DFT results

compound, system, theory, remark, initial-state O 1s binding-energy shift (relative to its element's mean in the defect-free film) [eV], initial-state O 1s binding-energy shift (relative to the same atom without the defect) [eV]
a-InGaZnO4, "O atom (bonded to 4 Zn; 3.23 Å from the defect) at interstitial H (charge -1; as a hydroxyl; nearest metals In at 2.5 Å, In at 2.5 Å, In at 2.6 Å, Zn at 2.9 Å and Ga at 3.1 Å)", DFT-r2SCAN, "not checked against measurements; a learned potential made the glass; metals trap two of the electrons, and in HSE06 such forms are almost never as stable as charge +1; includes a lasting rearrangement of the glass; without the cell's charged background, about 0.2 eV higher per unit of positive charge; with the core hole its sign may differ", 0.22, 0.03